rev-vdW-DF2 run on the reaction CH2CH* → CH2C* + H* on Sc/Si-terminated ScSi(010) (axes c < a < b) (remark: this method missed its lab check) finished: ETS − EIS, with the adsorbed reactant as initial state = 0.88 eV